MgO3V (space group Cmcm) (-1% biaxial strain in the (010) plane) was studied in LDA+U (remark: doubtful), where its electron effective mass equals 2.49 m_e. Within HSE06+D3(BJ), C12H16NiO2S8 (space group P-1) (at 4 GPa) is found to have an electron effective mass of 1.44 m_e. Cd2PbSSe2 (space group Cm) was studied in DFT-LDA (remark: doubtful), where its electron effective mass equals 0.58 m_e. AlCd2O8Sc3 (space group R-3m) was studied in r²SCAN, where its electron effective mass equals 0.36 m_e. Within GGA-PBEsol, Mg6O8Sn (space group Fm-3m) (-1.5% biaxial strain in the (001) plane) is found to have an electron effective mass of 0.34 m_e. RbYbSe2 (space group P63/mmc) was studied in r²SCAN, where its electron effective mass equals 0.51 m_e. C2H3AuClN (space group P21/m) (at 0.5 GPa) was studied in LMBJ (remark: doubtful), where its electron effective mass equals 1.61 m_e. CdHgTe2 (space group R3m) (on the lattice of PbCdTe2) was studied in r²SCAN, where its electron effective mass equals 0.09 m_e. Within GGA-PBEsol, AgAl2LiSe4 (space group I-42m) is found to have an electron effective mass of 0.19 m_e. Within WC, AlB2InP4 (space group I-42m) (remark: doubtful) is found to have an electron effective mass of 0.47 m_e. C6H8N2O2 (space group P21/c) (at 8 GPa) was studied in OFR2, where its electron effective mass equals 2.06 m_e. Within r2SCAN+D3(BJ), At2Sr (space group P-3m1) is found to have an electron effective mass of 0.23 m_e. Within TPSS, Ba3CdO4 (space group Cmmm) is found to have an electron effective mass of 0.34 m_e. Within HSE, BeGeHgSe4 (space group I-4) is found to have an electron effective mass of 0.15 m_e. Cl6InY (space group C2/c) was studied in vdW-DF-cx, where its electron effective mass equals 1.10 m_e. Within r²SCAN, As2Ca2CsK (space group P4mm) is found to have an electron effective mass of 0.27 m_e.